r2SCAN run on Cu2HfTe2S in C2/m finished: C11 = 104 GPa, C12 = 32.7 GPa, C13 = 31.2 GPa, C22 = 115 GPa, C23 = 31.9 GPa, C33 = 65.7 GPa
r2SCAN run on Al11Zr4Si in Pmmm, orthorhombic finished: C44 = 86.9 GPa, C55 = 86.8 GPa, C66 = 105 GPa
r2SCAN run on In2MgF4 in C2/c, monoclinic finished: C11 = 65.2 GPa, C12 = 7.0 GPa, C13 = 5.3 GPa, C22 = 43.6 GPa, C23 = 16.1 GPa, C33 = 62.4 GPa
r2SCAN run on Mg3ZrIr4 in P4/mmm finished: C11 = 300 GPa, C12 = 92.8 GPa, C13 = 128 GPa, C33 = 264 GPa, C44 = 102 GPa, C66 = 70.4 GPa